First-principles data

Q: What does r²SCAN give for Co3ZnSn2 (space group P6/mmm)?
A: The volume is 16.5 Å³/atom.